monoclinic La₆PS₅ (space group C2/m), (010) surface, t_film = 18.6 Å / DFT-PBEsol / surface energy per unit area: 1.1 J/m^2